Simulation summary

* a-SiO2 with a surface OH coverage of 4.1 per nm², tricarbonyl(trimethylenemethane)ruthenium adsorbed on a full inhibitor layer of butyltrihydroxysilane (bound by Si(nBu)(OH)3 + H* → SiC4H11O2* + H2O; 2.8 per nm²), less one molecule per cell,, 1.45 nm² supercell: transition-state theory on rev-vdW-DF2//r2SCAN+rVV10 (remark: not checked against measurements; one patch of a glass that a learned potential made; the slab has a lower form; with estimated vibrations) log10 of the first-order rate constant for molecular desorption in s⁻¹ at 150 °C 12.3